Simulation summary

WB2 (space group R-3m) | rMS-RPBEl | mean density of states in a window of roughly ±0.2 eV centred on EF 0.297 states/eV per atom
NbPtGe (space group Pnma) | OFR2 | mean density of states in a window of roughly ±0.4 eV centred on EF 0.590 states/eV per atom
tungsten manganese boride WMn₂B₄ (space group Immm, no. 71), +3% biaxial strain in the (010) plane | MACE-MPA-0 (machine-learned potential) | mean atomic volume 8.7 Å^3/atom
HfZr2O6 (space group P-3m1) | r²SCAN | mean atomic volume 10.9 Å^3/atom
U₂Ru₃Al intermetallic (space group P6₃/mmc, no. 194) | SevenNet-0 (machine-learned potential) (remark: doubtful: it relaxed to a cell whose proportions differ from the given one's by over 8%; without LO-TO splitting) | highest Γ-point phonon frequency 339 1/cm
C₁₀H₄Br₂N₄S₄ (space group P2₁/c, no. 14), at 1 GPa | HSE06+D3(BJ) | calculated E_gap 1.93 eV
rubidium potassium cadmium oxide RbKCdO₂ (space group I4mm, no. 107) | r²SCANh | calculated minimum direct band gap 2.765 eV | median optical excitation energy 7.104 eV
VRu₃ intermetallic (space group Pm3̄m, no. 221) | PET-OMat-S (machine-learned potential) | longitudinal acoustic velocity (polycrystalline average) 6.268 km s⁻¹ | S-wave velocity of the polycrystalline material 3.365 km s⁻¹ | ΘD (elastic) 467.3 K
cadmium titanium vanadium oxide CdTiVO₄ (space group Cm, no. 8) | WC (remark: doubtful: it includes the strain energy of another functional's geometry) | formation enthalpy -2.31 eV atom⁻¹
rubidium magnesium arsenide RbMgAs (space group P4/nmm, no. 129) | PBEsol+D3(BJ) | ΘD (elastic) 239.4 K
hafnium zirconium tin nitride Hf₄ZrSnN₈ (space group Amm2, no. 38), +2.4% uniaxial strain along [010], other dimensions held | HSE06 | calculated minimum direct band gap 1.476 eV
Hf₂MoCd intermetallic (space group P4/mmm, no. 123) | r²SCAN | mean atomic volume 19.7 Å^3/atom